DFT results

compound, space group, theory, cell volume per atom [A^3/atom]
YLuGe₂O₇, C2, mBEEF, 13.8
CoPd₂, I4/mmm, r2SCAN, 13.8